First-principles data

Formula, Symmetry, System, Functional, Result, expt.
RuPtO4, "Cmmm, orthorhombic", biaxially strained by -2.4% in the (001) plane, PBEsol+DMFT, largest long-lived d-shell local moment in the paramagnetic state 1.121 Bohr magnetons; maximum equal-time d-shell moment 1.772 Bohr magnetons, -
ZrIrSb, "F-43m, cubic", -, r²SCAN, electron effective mass 0.42 m₀, -
BaSrAg4Ge2Si2, Amm2, -, r²SCAN, electronic DOS in a window of about ±0.2 eV centered on the Fermi energy 0.323 states/eV per atom, -
K2AuLiS2, "C2/m, monoclinic", -, EV93, harmonic average of the effective mass of holes over crystal directions 1.739 m₀, -
Cu5In, P-62m, -, AM05, ΔE_f 0.03 eV/atom, -
CsLi2TeBr, I4mm, -, PET-OMAD-S (machine-learned potential), incompressibility 14 GPa, -
Ga3AlSb2As2, Fmm2, -, r²SCAN, ΔE_f -0.33 eV/atom, -
Na2MnGeS4, "I-4, tetragonal", -, PET-OMat-S (machine-learned potential), volume per atom 24.1 Å^3/atom, -
In2Te3, "I41md, tetragonal", -, HSE06, calculated smallest direct gap 2.039 eV, In2Te3 (F-43m): smallest direct gap = 1.14 eV (298 K)
InGa2AlP4, Amm2, -, r²SCAN, lowest optical-branch frequency at the BZ center (negative for an imaginary mode) 67.42 cm-1; average κ_L at 300 K 37.19 W m-1 K-1; direction-averaged lattice contribution to the thermal conductivity at 300 K with every element isotopically pure 37.92 W m-1 K-1, -
LuMoN3, "Ama2, orthorhombic", -, r2SCAN+rVV10, volume per atom 13.9 Å^3/atom, -
MoZnSb, "I4mm, tetragonal", -, PBEsol, "single-crystal elastic constant C13 98.99 GPa; single-crystal elastic constant C33 249.1 GPa; single-crystal elastic constant C44 119.9 GPa; unscreened plasma energy averaged over polarisation directions 3.308 eV; bare in-plane plasma frequency ω_p,ab 3.529 eV; intraband plasma frequency ω_p (E ∥ c) 2.814 eV", -
TaV2Ru3Co3Pt3, "P-1, triclinic", -, optPBE-vdW, electronic DOS in a window of about ±0.4 eV centered on the Fermi energy 0.890 states/eV per atom, -
Ga2SeS, "R3m, rhombohedral", "+1% strain along [1-100], no Poisson relaxation", r2SCAN+D3(BJ), elastic strain energy 0.803 meV atom⁻¹; uniaxial stress σ (positive in tension) 1.111 GPa, -
CaAu4Sb, "F-43m, cubic", -, PBEsol, electronic DOS in a window of about ±0.2 eV centered on the Fermi energy 0.356 states/eV per atom; shear modulus (VRH average) 28.56 GPa; Hill-averaged Young's modulus 78.97 GPa; single-crystal elastic constant C11 140.2 GPa; single-crystal elastic constant C12 98.40 GPa; single-crystal elastic constant C44 35.17 GPa, -
VB, "Pnma, orthorhombic", -, PBEsol, ΔE_f -0.90 eV/atom, VB (Cmcm): formation enthalpy = -138.49 kJ/mol (298 K)